Computed values

Task: estimate the DFT-PBE result for monoclinic CoCu2Al (P2/m, #10).
Answer: average of the 12 shortest interatomic distances from the Co site 2.596 Å

Task: estimate the DFT-PBEsol result for Co3Fe (C2/m).
Answer: average of the 12 shortest interatomic distances from the Co site 2.462 Å

Q: What does DFT-PBE give for monoclinic PtCoGeSi (P21, #4)?
A: The average of the 12 shortest interatomic distances from the Co site is 2.677 Å.

Q: What does DFT-PBE give for monoclinic PdAg3Co2Sn2 (Pm, #6)?
A: The average of the 12 shortest interatomic distances from the Co site is 2.859 Å.